formula; symmetry; functional; heat of formation [eV per atom]
VNbCN; P3m1; DFT (r2SCAN); -0.9
Ti2NbMoN4 (titanium niobium molybdenum nitride); Cmmm, no. 65; PET-MAD-S 1.6 (machine-learned potential); -1.3